Formula & Space group & System & Method & Remark & Result \\
\hline
the reaction Mo(cyclo[CCHCHCHCHCH])* → Mo* + cyclo[CCHCHCHCHCH]* on Mo(321) precovered with 7.2 C per nm² & - & 1.11 nm² cell & rev-vdW-DF2 & this method missed its lab check on clean surfaces' barriers; the surface itself rearranges; the layer rearranges into a higher form than its reference, and a lower one may exist; the barrier may be far too high, as the path may not begin at the reactant's lowest pose & energy barrier for the surface reaction from the adsorbed initial state 1.54 eV; activation energy of the reverse reaction from the separately adsorbed products 1.71 eV \\
wurtzite zinc(II) oxide & P6$_3$mc & Ag substitutional on Zn (Ag$_{Zn}$), charge 0, spin 1/2, about C3v symmetry, nucleus: O with 4 Zn at 1.97 Å, 4.96 Å from the atom with the most spin, mean of 3 alike & r²SCAN on HSE06 geometries & in a test radical the isotropic part was over 25% off the all-electron value & ¹⁷O Fermi contact term -3.24 MHz; ¹⁷O axial hyperfine parameter b with A∥ = a + 2b -2.51 MHz \\
CH$_3$OH* → CH$_2$OH* + H* on the Si-terminated tetragonal WSi$_2$(112) surface & - & - & rev-vdW-DF2 & - & carbon-hydrogen distance in the activated complex (bond being broken) 2.26 angstrom; magnitude of the TS imaginary frequency with the slab atoms held fixed 230 1/cm; total net Bader charge of the adsorbed species in the TS geometry -0.35 e; zero-point energy correction to the forward activation energy -0.20 eV \\
an adlayer of CHC on Si/Ti-terminated Ti5Si3(0001) & - & 1.44 nm² cell & RPBE//rev-vdW-DF2 & not checked against measurements; the surface itself rearranges; a forced packing, past saturation; its magnetic state may differ from rev-vdW-DF2's; the program warned about an electronic state & mean reaction energy per adsorbate for forming the adlayer from CH$_4$(g) and H$_2$(g), at 9.0 nm⁻² 3.85 eV \\
an O vacancy in a stack of monoclinic ZrO2(010) between TiN(001) electrodes & - & 4.3 Å from the electrode's outer plane at interface 2, in the monoclinic ZrO2, at a site bonded to 3 Zr, 9.2×10¹³ per cm² & LAK & one site in one model; includes a wider rearrangement of the stack; not checked against measurements & defect formation energy at the electrode Fermi level, referenced to O$_2$ molecules 5.56 eV; scavenging energy to move this site's O into the electrode (negative if favourable) (on an inner site of the electrode's N in its middle plane, which is pushed towards the interface or into it) 7.19 eV; O scavenging energy, site to pre-existing electrode N vacancy (negative if favorable) 1.09 eV; ΔE(O: this site → nearer interface), negative if favorable -0.21 eV \\
low-cristobalite SiO$_2$ (101) facet terminated by single silanols at 4.9/nm² & - & C atom (bonded to 3 H and O; one of 4 alike) of intact adsorbed Sn(OMe)4, adsorbed at an areal density of 0.61/nm² & PBEsol ΔSCF on r²SCAN+rVV10 geometries & not checked against measurements & core-level C 1s binding-energy shift (relative to C bonded to 3 H and O in gaseous Sn(OMe)4) -0.55 eV \\
the reaction SiO* → O* + Si* on Ir(111) & - & - & harmonic transition-state theory on r²SCAN+rVV10//rev-vdW-DF2 & the same calculation in rev-vdW-DF2 missed its lab check on barriers & log10 of the rate constant of the forward reaction in s⁻¹ at 200 °C -3.0; log10 of the rate constant of the forward reaction in s⁻¹ at 300 °C -0.3; log10 of the rate constant of the forward reaction in s⁻¹ at 400 °C 1.6; 300 °C reverse rate constant per site at unit coverages, log10(k/s⁻¹) 4.6; log10 of the fraction of gas-phase collisions with the surface that lead to reaction at 300 °C 0.0 \\
HCl-modified β-Ga$_2$O$_3$(010) (0.7 HCl nm⁻² adsorbed, hydroxylated starting surface with terminal/bridging OH = 5.8/5.8 nm⁻²) & - & 1.37 nm² supercell & r²SCAN+rVV10 & - & number of broken back bonds per cell 0.0 \\
rupture of the Si–N linkage of Si(NH$_2$)$_3$–NHSiH$_3$ (a molecular model of silicon nitride) by HF and H$_3$O⁺ acting together in water & - & reactants plus 3 explicit H2O, preformed etchant complex conc. 1 M, associative mechanism & ωB97M-V/SMD//B3LYP-D4 & this method missed its lab check; in ωB97M-V/SMD it lies below a neighboring minimum, so is no barrier from that side & ΔG(TS4) vs. separated reactants (H transfer, 25 °C) -116.0 kJ mol⁻¹ \\
NH$_3$* → NH$_2$* + H* on Ru/Si-terminated RuSi(110) with the CsCl structure & - & - & RPBE//rev-vdW-DF2 & - & energy barrier for the surface reaction from the adsorbed initial state 1.46 eV; apparent activation barrier, referenced to the gas-phase reactant 0.95 eV \\
P42/nmc tetragonal HfO$_2$, Sc on 6.25% of cation sites, compensating O vacancies on 1.56% of O sites & - & epitaxially strained to the (111) plane of the polar phase at -2% biaxial strain, in its own lowest-energy orientation, single Hf$_{30}$Sc$_2$O$_{63}$ SQS & LDA & not checked against measurements & shortest pseudocubic lattice parameter 5.007 angstrom; intermediate pseudo-cubic cell parameter 5.012 angstrom; pseudocubic long-axis length 5.108 angstrom \\
CH3CCH adsorbed on Si-terminated C54-TiSi2(111) & - & - & detailed balance with unit sticking on RPBE//rev-vdW-DF2 & the same calculation in rev-vdW-DF2 missed its lab check on binding energies & log₁₀ of the desorption rate coefficient in s⁻¹ at 200 °C 2.0; log₁₀ of the desorption rate coefficient in s⁻¹ at 300 °C 4.7; log₁₀ of the desorption rate coefficient in s⁻¹ at 400 °C 6.6 \\
initially bare TiN(111), ending in Ti, after replacing 3.2 N per nm² by 3 Cl each & - & removal of one surface atom as Ti(g), 0.93 nm² supercell & rev-vdW-DF2//r²SCAN+rVV10 & not checked against measurements; an upper bound; r2SCAN+rVV10's magnetism here may be an artefact & energy required for removal at the least strongly held site found, any ligands being taken from the surface 7.19 eV \\
diamond cubic silicon & - & O–Pt defect pair (O$_{i}$–Pt$_{Si}$), charge state 0, Cs symmetry & HSE06 at r²SCAN's lattice & - & mean bond length d_O–Si from the defect O to its 2 nearest Si atoms (64-atom host supercell, 1×1×1 k-mesh) 1.625 angstrom \\
ionizing electron–Y(SiH$_3$)Cl$_2$ collision in the gas phase that yields the YCl$_2$ cation, a neutral SiH$_3$ fragment and 2 free electrons & - & - & r²SCAN-D4//ωB97X-D3(BJ) & not checked against measurements & 0 K thermochemical threshold energy 8.82 eV \\
amorphous WO3 with 4.1 OH per nm² (a model of tungsten's native oxide) & - & reaction Hf(NMe2)4 → HfC8H24N4(H2)* (in which the surface's O-H bond parts, with what it took from the surface in brackets; Hf(NMe2)4 = tetrakis(dimethylamido)hafnium), 1.46 nm² cell & r²SCAN+rVV10 & one patch of a glass that a learned potential made & length of the new N-H bond in the product (shorter of two) 1.02 Å; length of the new N-H bond in the product (longer of two) 1.03 Å \\
bare (1$\bar{1}$02) surface of α-Al$_2$O$_3$ & - & surface O atom (bonded to 3 Al; level with the surface's top heavy atom; one of 10 alike) & r²SCAN ΔSCF on r²SCAN+rVV10 geometries & - & oxygen 1s ionisation energy referred to the vacuum level and calibrated against one measured line 535.25 eV; O 1s binding energy shift relative to the substrate peak -0.76 eV; O 1s initial-state shift vs. the substrate line -1.00 eV; final-state component of the O 1s CLS (referenced to the substrate line) 0.24 eV \\
amorphous In-Ga-Zn oxide (In:Ga:Zn = 3:2:1) & - & Ga atom (with a share of the trapped electrons; neighbours O at 1.88, 1.92 and 1.94 Å; nearest metal In at 2.62 Å; 2.08 Å from the defect) at an O vacancy holding one H (charge -1; as H on metal; the missing O was bonded to 2 In, 1 Ga and 1 Zn; nearest metals Ga at 2.1 Å, In at 2.1 Å, Zn at 2.4 Å, In at 2.5 Å and In at 3.6 Å) & LAK on r²SCAN geometries & such values missed their lab check; a learned potential made the glass; metals trap two of the electrons, and in HSE06 such forms are almost never as stable as charge +1; includes a lasting rearrangement of the glass & ⁷¹Ga quadrupolar coupling constant C_Q 46.6 MHz; asymmetry η$_Q$ of the quadrupole coupling tensor 0.33 \\
gas-phase electron-impact dissociative ionization NbFCl + e⁻ → Cl⁺ + NbF + 2e⁻ & - & - & CCSD(T)//ωB97X-D3(BJ) & not checked against measurements & 0 K thermochemical threshold energy 18.09 eV \\
amorphous indium gallium zinc oxide (In:Ga:Zn = 3:1:2 in atomic ratio) with interstitial hydrogen & - & sample #4 (168 atoms), Fermi level at the CBM, relative to ½H$_2$ & HSE06 & a learned potential made the glass; not checked against measurements & formation energy of the most favorable site in the +1 charge state -1.39 eV; defect formation energy at the lowest-energy site (q = -1, only the hydride counted for q = -1) 0.89 eV \\
B in place of Al paired with O in place of N at the 180° domain wall on (11-20) in wurtzite AlN & - & the armchair inversion boundary, charge +1, defect at (0.333, 0.667, 0) and (-0.333, 0.333, 0) of the non-polar parent's cell, one defect per 107 Å² of wall, wall moving held flat & LDA on r²SCAN+rVV10 geometries & not checked against measurements & clean-wall barrier for an equal wall area 1.946 eV \\
polar Pca2₁ phase of ZrO$_2$ with 6.25 cat.% La and compensating vacancies on 1.56% of O sites & - & (001) thin film under +2% biaxial strain, one quasirandom Zr$_{30}$La$_2$O$_{63}$ supercell & r²SCAN+rVV10 & - & V per cation 35.55 Å3; average anion off-centering along the polar direction, relative to the fluorite sites 0.248 angstrom; average biaxial film stress σ$_f$ (compressive negative) 7.2 GPa \\
Cu (111), bare & - & reaction Hf(NEtMe)4 → Hf(NEtMe)3* + NEtMe* (Hf(NEtMe)4 = tetrakis(ethylmethylamido)hafnium) at a full inhibitor layer of acetylacetone (enol) (bound by Hacac → C5H7O2* + ½ H2; 2.7 per nm²), less one molecule per cell,, supercell area 1.48 nm², p$_{gas}$ = 10 Pa & transition-state theory on r²SCAN+rVV10 & not checked against measurements; an unconfirmed saddle; the inhibitors move aside, over an unknown barrier; with estimated vibrations & lg(A/s⁻¹) for the forward reaction of the adsorbed reactant, T = 250 °C 10.9; log10 of the rate constant from the adsorbed state in s⁻¹ at 250 °C -0.2 \\
[NbF$_5$(H$_2$O)$_2$] (solvent: water) & - & pentagonal-bipyramidal geometry, singlet state & B3LYP-D4/C-PCM with no outer waters & - & harmonic frequency of the highest-energy normal mode 3811 1/cm \\